DFT results

VCsTeO6 (space group Ima2) | r²SCAN+U | total magnetic moment per atom: 0.0 μB per atom
AlFrHBr3 (space group P2_1/c) | HSE06+D3 | total magnetic moment per atom: 0.0 μB per atom
tetragonal AuCsI3 (space group I4/mmm) | PBE | total magnetic moment per atom: 0.0 μB per atom
PbPt2La5 (space group I4/mcm) | PBE | total magnetic moment per atom: 0.0 μB per atom